Simulation summary

Within vdW-DF2, In2AlGaTe4 [C2, #5] is found to have an atomic volume of 38.9 Å³ per atom.
Within PBEsol, HfSn3O8 [P-4m2, #115] (-0.5% uniaxial deformation along [001]) is found to have a total energy per atom referenced to zero strain of 0.142 meV per atom and a uniaxial stress σ (positive in tension) of -0.655 GPa.
Within r2SCAN, BaZnTe2O7 [Ama2, #40] (P = 2.5 GPa) is found to have a maximum first-shell bond length around barium of 2.975 Å and a volume strain ε_V of -2.905 %.
Within DD-RSH-CAM, In5P4As [I-4, #82] is found to have a theoretical E_g of 1.11 eV.
Within r2SCAN+D3(BJ), AgGaGeSe4 [I-4] is found to have an atomic volume of 24.8 Å³ per atom.
Hf2ZrRuN4 [P4mm, #99] was studied in rVV10, where its theoretical E_g equals 0.00 eV.
LaNiCuGa [R3m, #160] was studied in HSE06, where its electronic density of states near the Fermi level (within about 0.2 eV) equals 0.561 states/eV per atom and its avg. Fermi velocity v_F equals 4.880 10⁵ m/s.
Na2InGaH4 [Amm2, #38] (+1.6% uniaxial deformation along [001]) was studied in HSE06 (remark: without LO-TO splitting), where its highest Γ-point phonon frequency equals 1641 1/cm.